Nb [Im-3m], Ti-O pair (Ti on Nb's site and interstitial O), 108-site supercell
functional: r2SCAN
remark: not checked against measurements; only an order of magnitude, with no vibrational entropy
log10 of the equilibrium pairing constant (the pairs' concentration over the product of the lone atoms', all per host atom, in dilute solution at 100 °C): 7.2
log10 of the equilibrium pairing constant (the pairs' concentration over the product of the lone atoms', all per host atom, in dilute solution at 400 °C): 4.1